Crystal, Space group, Case, Method, Remark, Result
Sc₅PS₄, "Immm, No. 71", -, r²SCAN, -, elongation of the Wulff polyhedron 1.01; ECS flatness 1; surface area fraction of the dominant form on the equilibrium crystal shape 67 %; weighted surface energy of the Wulff shape 0.69 J m⁻²; 5 nm particle formation energy -1.941 eV per atom; Wulff crystal sphericity 0.81
Tm₄AsS₃, "Pm-3m, No. 221", -, r2SCAN+rVV10, -, ρ_calc 8.56 g/cc; E_compound − E_competing phases 2 meV/atom; Fermi-level density of states 0.35 per eV per atom
X2-Y2SiO5, C2/c, (20-1) surface, r²SCAN, about 0.6 eV more on a face of like energy, CBM depth below vacuum (semi-local functional) 1.27 eV; semilocal ionization energy 6.73 eV
Zn₅Te₄Se, "Imm2, No. 44", -, r²SCAN, -, ion-clamped dielectric constant (r²SCAN) 7.61
CaIr₂B₂, "Fddd, No. 70", -, r²SCAN, -, bulk modulus K 188 GPa
Ba2S3, I41md, (100) surface, r2SCAN+rVV10, -, CBM depth below vacuum (semi-local functional) 2.30 eV; semilocal ionization energy 4.10 eV
Lu₂B₄O₉, "P-1, No. 2", -, r2SCAN+rVV10, -, ρ_calc 6.76 g/cc; E_compound − E_competing phases 29 meV/atom; cohesive energy per atom 7.12 eV per atom
CrB₂ (chromium diboride), "R-3m, No. 166", -, r²SCAN, the magnetic order is undecided, magnetic moment 0.00 Bohr magnetons per atom